Calculated properties

Q: What does r2SCAN0 give for KBe4As3 (P4/mmm)?
A: The theoretical direct gap Eg,dir is 2.474 eV.

Task: estimate the r2SCAN+D4 result for Rb2K2BeAsP (R3m).
Answer: average volume per atom 35.1 Å³/atom

Q: What does PBEsol give for MoFe4 (I4/m)?
A: The elastic stiffness constant C13 is 193.2 GPa, the elastic stiffness constant C33 is 309.6 GPa, the elastic stiffness constant C44 is 133.3 GPa, the largest atomic spin magnetic moment is 2.183 Bohr magnetons, the ν (Hill average) is 0.315 and the polycrystalline longitudinal elastic wave velocity vl is 6.343 km/s.

Q: What does HSE06 give for Ba3Ga2WO9 (P-3m1)?
A: The theoretical VBM–CBM gap is 4.03 eV.

Task: estimate the rVV10 result for Zr2SSeTe2 (P3m1) (under uniaxial strain of +1.6% in the [11-20] direction).
Answer: lowest q = 0 optical phonon frequency ν_opt (minus sign if imaginary) 18.33 1/cm

Task: estimate the r2SCAN result for Ca4PCl5 (C2/m) (+2% uniaxial strain along [100], other dimensions held) (remark: without LO-TO splitting).
Answer: maximum zone-center phonon frequency (no LO-TO splitting) 295 1/cm

Task: estimate the PBEsol result for Cu3TaS3Te (R3m).
Answer: conduction-band effective mass 1.19 mₑ

Task: estimate the AM05 result for CdCN2 (I-42d) (-0.75% biaxial strain in the (100) plane).
Answer: theoretical direct gap Eg,dir 2.942 eV

Q: What does r2SCAN give for CaAg2La (Fm-3m)?
A: The dimensionless electron–phonon coupling λel-ph is 0.464 and the electronic MFP λe (T = 300 K) is 5.648 nm.

Task: estimate the SevenNet-l3i5 (machine-learned potential) result for CaHOF (R3m) (-0.8% biaxial strain parallel to (0001)).
Answer: lowest q = 0 optical phonon frequency ν_opt (minus sign if imaginary) 230.0 1/cm

Q: What does PBEsol give for Hf3TaPd2Si4 (Cm)?
A: The polycrystalline longitudinal elastic wave velocity vl is 5.445 km/s, the polycrystalline shear wave velocity is 3.094 km/s and the θD from the mean sound velocity is 407.6 K.

Task: estimate the BEEF-vdW result for TaNi2 (Cmmm).
Answer: mean density of states in a window of roughly ±0.4 eV centred on EF 1.192 states/eV per atom

Task: estimate the r2SCAN+D3(BJ) result for BaIn2Sb (P4mm).
Answer: average volume per atom 33.2 Å³/atom

Q: What does PET-OMAD-S (machine-learned potential) give for Ag2CuPS4 (I-4)?
A: The average volume per atom is 19.2 Å³/atom.

Q: What does LDA give for CdHg3Te4 (I-42m) (under 3 GPa) (remark: without LO-TO splitting)?
A: The maximum zone-center phonon frequency (no LO-TO splitting) is 176 1/cm.

Task: estimate the SCAN+rVV10 result for P2S3 (Pnma).
Answer: E_form -0.10 eV/atom
Experimentally, P2S3 (phase not stated) has a formation enthalpy of -19.2 kcal/mol, or -0.167 eV/atom (298 K).

Task: estimate the r2SCAN result for PbZn4S3Se2 (C2/m).
Answer: average of the 6 shortest interatomic distances from the Zn site 2.654 Å

Q: What does PET-OMAD-S (machine-learned potential) give for HgZn3Te4 (Pmm2)?
A: The bulk modulus B is 46 GPa.

Task: estimate the LDA result for MgLaYAl (F-43m) (remark: without LO-TO splitting).
Answer: maximum zone-center phonon frequency (no LO-TO splitting) 224 1/cm

Q: What does PET-MAD-S 1.6 (machine-learned potential) give for InAg6Al (P4/mmm)?
A: The lowest q = 0 optical phonon frequency ν_opt (minus sign if imaginary) is 62.65 1/cm.

Task: estimate the PBEsol result for CaAuZn2Ge (I4mm).
Answer: lowest q = 0 optical phonon frequency ν_opt (minus sign if imaginary) 64.76 1/cm

Task: estimate the r2SCAN result for Mg2Cd2SeTe3 (Amm2).
Answer: reciprocal of the direction-averaged inverse hole effective mass 0.361 mₑ

Task: estimate the PBEsol result for Ti4InSnC2 (P-6m2).
Answer: mean density of states in a window of roughly ±0.2 eV centred on EF 0.371 states/eV per atom, VRH shear modulus G 104.8 GPa, E_VRH 252.9 GPa, elastic stiffness constant C11 295.6 GPa, elastic stiffness constant C12 80.20 GPa and elastic stiffness constant C13 68.24 GPa

Q: What does r2SCAN give for SrAg6F8 (R-3) (under uniaxial strain of +1.5% in the [1-100] direction)?
A: The elastic strain energy is 0.052 meV per atom and the σ (uniaxial, tension positive) is 0.058 GPa.